Simulation summary

[GGA-PBEsol] BaSrAg2Au2Sn2Se8 (P2): energy of mixing from BaAgAuSnSe4 and SrAgAuSnSe4 in the C2 structure = -0.496 meV/atom
[HSE12s] Hf2RuSi2 (C2/m): density of states within about 0.4 eV of the Fermi level = 0.330 states/eV per atom
[HSE12] (11-20)-oriented BeCd3S2Te2 surface (R3m), thickness t = 4.2 Å: theoretical smallest direct gap = 3.456 eV
[DD-r2SCANH] Sc3In3Ga2N8 (Pm): theoretical widest gap near the Fermi level = 2.703 eV, theoretical gap between filled and empty levels = 2.703 eV
[HSE06] (0001)-oriented Ba3CaSr3 surface (P6_3/m), thickness t = 13.7 Å: theoretical band gap = 0.00 eV
[HSE12s] Pt3Yb (Pm-3m): theoretical band gap = 0.00 eV
[SevenNet-l3i5 (machine-learned potential)] (010)-oriented ordered InAs0.4Sb0.6 surface (Cm), thickness t = 4.5 Å: surface energy = 0.29 J/m²
[GGA-PBEsol] Mo5Ta3 (Cmmm): density of states within about 0.4 eV of the Fermi level = 0.559 states/eV per atom